Computed values

r2SCAN+rVV10 run on CdAl4As4Se in R3m, rhombohedral finished: theoretical energy gap = 1.87 eV
HSEsol run on MgCd2O3 in P-3m1, trigonal finished: theoretical energy gap = 2.12 eV
HSE06 run on MgHgZn2O4 in I-42m, tetragonal finished: theoretical energy gap = 1.77 eV
r2SCANh run on CdAl4P4Se in R3m, rhombohedral finished: theoretical energy gap = 2.37 eV
r2SCAN+rVV10 run on hexagonal Ge2Sb2Te5 in P-3m1 finished: theoretical energy gap = 0.00 eV [experiment: optical gap = 0.5 eV (hexagonal)]
HSE06 run on K3PaO4 in Cmmm, orthorhombic finished: theoretical energy gap = 4.63 eV
r2SCAN run on MgRh2S4 in Fd-3m, cubic finished: theoretical energy gap = 1.25 eV
G0W0 with spin-orbit coupling run on Sr3CaTi4O12 in C2, monoclinic finished: theoretical energy gap = 3.90 eV